CaAl₄ (I4/mmm, tetragonal) by DFT-r2SCAN => Ca 3d projected DOS at the Fermi level (states/eV per Ca atom) 0.21, Al 3p projected DOS at the Fermi level (states/eV per Al atom) 0.19
V₃Pd₂ (I4/mmm, tetragonal) by DFT-r2SCAN => V 3d projected DOS at the Fermi level (states/eV per V atom) 0.88, Pd 4d projected DOS at the Fermi level (states/eV per Pd atom) 0.31